1. uranous-uranic oxide (Cmmm), started as C222: DFT-PBEsol formation energy -3.14 eV per atom [measured: U3O8 (Amm2): formation enthalpy = -854.4 kcal/mol (298 K, combustion calorimetry)]
2. Ti4CrAlN2 (P-6m2): AM05 (remark: doubtful: it includes the strain energy of another functional's geometry) formation energy -1.00 eV per atom
3. TiSnS4 (I-4): DFT-PBEsol formation energy -0.67 eV per atom
4. Sc4AsSe3 (I4/mmm): r2SCAN+D3(BJ)+SOC formation energy -1.85 eV per atom
5. Au9ZnGa2 (P4/mmm): DFT-r2SCAN (remark: doubtful: it includes the strain energy of another functional's geometry) formation energy -0.05 eV per atom
6. MgCd2Cu2O5 (Cm): DFT-HSE06 (remark: not the ground state) formation energy -1.14 eV per atom
7. Cd2HgZnTe4 (Pm): DFT-PBEsol formation energy -0.31 eV per atom
8. RuRhNiIr (Cmm2): RPA@r2SCAN (remark: doubtful: it includes the strain energy of another functional's geometry) formation energy 0.31 eV per atom
9. SrPdAgAsSb (P4/nmm): MACE-MPA-0 (machine-learned potential) formation energy -0.58 eV per atom
10. RbSnTe2 (I4/mcm): DFT-PBEsol formation energy -0.54 eV per atom
11. NbWCo3 (Cc): DFT-HSE06 (remark: doubtful: it includes the strain energy of another functional's geometry) formation energy 0.44 eV per atom
12. ZnAl4As4S (R3m): rev-vdW-DF2 (remark: doubtful: it includes the strain energy of another functional's geometry) formation energy -0.57 eV per atom
13. CuAl3In2Se8 (P-4): DFT-r2SCAN formation energy -0.82 eV per atom
14. Y2Pt10Cd3Ga (Amm2): DFT-PBEsol formation energy -0.65 eV per atom
15. C5H3I2N (Fmm2): DFT (LDA) formation energy 0.06 eV per atom
16. SnGeSi6 (C2), C2 order: DFT-r2SCAN formation energy 0.06 eV per atom
17. Ir3Ni2Cu (P3m1): SCAN (remark: doubtful: it includes the strain energy of another functional's geometry) formation energy 0.10 eV per atom
18. NaLiZrF6 (P312): DFT-HSE06 (remark: doubtful: it includes the strain energy of another functional's geometry) formation energy -3.55 eV per atom
19. In2TeSe (P-3m1): DFT-r2SCAN (remark: doubtful: it includes the strain energy of another functional's geometry) formation energy -0.56 eV per atom
20. Ba3MgRh2O8 (P-3m1): DFT-r2SCAN formation energy -1.91 eV per atom
21. Ti2MnFeNi2Al2 (P-4m2): MACE-MPA-0 (machine-learned potential) formation energy -0.48 eV per atom
22. Cr8Sn (I4/mmm): PET-OMat-S (machine-learned potential) formation energy 0.36 eV per atom
23. TaSn2Pt2Te10 (C2/m): DFT (LDA) (remark: doubtful: it includes the strain energy of another functional's geometry) formation energy -0.16 eV per atom
24. Ir2Pd2CoNi3Si4 (Pmm2): DFT-HSE06 (remark: doubtful: it includes the strain energy of another functional's geometry) formation energy -0.60 eV per atom